Computed values

Formula; Space group; System; Theory; Result
Al2SnO4 (aluminum tin oxide); Ama2, #40; -; r2SCAN; "Kurtz–Perry effective second-harmonic generation coefficient d_KP 1.59 pm/V; maximum second-order NLO coefficient d for co-polarized fundamental and SH waves 2.76 pm/V; Miller coefficient 0.106 pm/V"
GaAl2As3 (gallium aluminum arsenide); Cc, #9; -; r2SCAN; "explicit (electron-phonon) part of the temperature derivative of the energy gap at 300 K -0.38 meV/K; constant-volume zero-point band-gap renormalisation -68 meV; electron-phonon renormalization of the band gap at 300 K (fixed lattice) -145 meV"
ZnNbO3F; C2/m, #12; evaluated at temperature T = 300 K; r2SCAN; "percentage ratio of third-order to harmonic forces under classical thermal sampling 15; percentage contribution of four-phonon processes to the scattering of heat-carrying phonons 9; percentage of κ_lat carried by phonon coherences 9"
Sr3CaSn4O12 (strontium calcium tin oxide); Pm, #6; -; r2SCAN; "C44 96.4 GPa; C55 85.4 GPa; C66 86.5 GPa; C15 2.0 GPa; C25 2.2 GPa; C35 2.4 GPa"